DFT results

HSE06-D3//r2SCAN+rVV10 gives AlMe2Cl adsorbed on fluorinated hexagonal La2O3(0001), with 15.0 F per nm² (molecularly adsorbed at 0.83 per nm²) (remark: not checked against measurements; one of several forms of this termination; the surface is metastable, as it has a lower form) an adsorption energy referenced to ½ [Me2AlCl]2 of -1.14 eV.

r2SCAN+rVV10 gives the reaction P2(g) → P2* (adsorption of a growth species) on clean InP(110) surface (calculated in a cell of 1.47 square nanometers) (remark: not checked against measurements) an adsorption energy (negative if bound) of -1.13 eV.

RPBE-D3(0) on r2SCAN+rVV10 geometries gives one Ar atom on free-standing graphene with a six-atom hole (one ring) whose 6 rim atoms each carry one H (remark: r2SCAN+rVV10 missed its lab check on the few such cases measured) a physisorption energy (negative if bound) of -0.114 eV.

r2SCAN+rVV10 gives AlMe2Cl adsorbed on Si(100)-(2×1), with one OH and one H on each dimer, and every OH on the same side of the row (coverage 0.85 per nm², intact) (remark: not checked against measurements) an adsorption energy referenced to ½ [Me2AlCl]2 of -0.90 eV.